Task: estimate the rMGGAC result for O$_{2}$SrTa (space group C2/m, #12).
Answer: density of states within about 0.4 eV of the Fermi energy 0.490 states/eV per atom

Task: estimate the HSE06 result for MgCN$_{2}$ (magnesium cyanamide) (space group P6$_{3}$/mmc, #194) ([1-100] axis strained uniaxially by -1.2%).
Answer: V/N 10.8 Å3/atom

Q: What does r²SCAN give for InRh$_{2}$Si (space group P4/mmm, #123)?
A: The volumetric mass density is 9.909 g/cm³, the mean nearest-neighbour (NN) spacing is 2.589 Å, the a is 2.895 Å, the c-axis lattice parameter is 6.973 Å and the ⟨d⟩ from the In site to its 14 NNs is 2.991 Å.

Q: What does optB88-vdW give for Al$_{2}$Ti$_{5}$ (space group C2/m, #12) (under an applied pressure of 6 GPa)?
A: The density of states within about 0.2 eV of the Fermi energy is 1.041 states/eV per atom.

Q: What does PET-OMAD-S (machine-learned potential) give for Al$_{2}$N$_{3}$Sc (space group I-4m2, #119) (under an applied pressure of 10 GPa) (remark: without LO-TO splitting)?
A: The highest optical phonon frequency at Γ is 777 1/cm.

Q: What does PBEsol give for CaLi$_{2}$Te$_{4}$Th (space group P2/m, #10)?
A: The lowest zone-centre optic mode frequency (negative when imaginary) is 43.80 1/cm.

Task: estimate the mBEEF result for TiSiC2 (space group Pmn21).
Answer: m$_{e}$* 0.58 m0

Q: What does HSE06+D3(BJ) give for ordered InOI$_{0.75}$Br$_{0.25}$ (space group Cm, #8)?
A: The lowest zone-centre optic mode frequency (negative when imaginary) is -54.16 1/cm.

Q: What does LDA+SOC give for Al$_{3}$PtRu$_{2}$ (space group Cmmm, #65)?
A: The density of states within about 0.2 eV of the Fermi energy is 0.279 states/eV per atom.

Task: estimate the HSE06 result for AlAs$_{3}$GaIn (space group Cc, #9).
Answer: a 7.124 Å, unit cell dimension b 12.35 Å, c-axis lattice parameter 7.121 Å, volumetric mass density 4.903 g/cm³, mean nearest-neighbour (NN) spacing 2.484 Å and lattice parameter β (conventional cell) 109.4 degrees

Q: What does optB86b-vdW give for ordered In$_{0.75}$Ga$_{0.25}$TeI (space group P1, #1) (remark: doubtful: it includes the strain energy of another functional's geometry)?
A: The E$_{mix}$ (ref. InTeI and GaTeI, both C2/m) is 3.590 meV per atom.

Task: estimate the TM result for ordered Ba$_{2}$Sb$_{0.75}$P$_{0.25}$ (space group Amm2, #38) (remark: doubtful).
Answer: density of states within about 0.4 eV of the Fermi energy 0.628 states/eV per atom

Q: What does r²SCAN give for rock-salt potassium bromide?
A: The calculated electronic band gap is 5.07 eV.
In the lab, it shows a band gap of 7.4 eV.

Q: What does MACE-MPA-0 (machine-learned potential) give for Cd$_{6}$SeTe$_{5}$ (space group Cm, #8) (+2.25% (010) biaxial strain)?
A: The strain energy per atom is 6.178 meV per atom and the average in-plane normal stress (+ tensile, − compressive) is 1.247 GPa.

Task: estimate the PBEsol result for KRb3Ag4Se4 (space group I4mm).
Answer: calculated E$_{g}$^dir 0.405 eV

Task: estimate the PBEsol result for Cu$_{2}$HgSe$_{2}$SiTe$_{2}$ (space group Fmm2, #42).
Answer: V/N 24.6 Å3/atom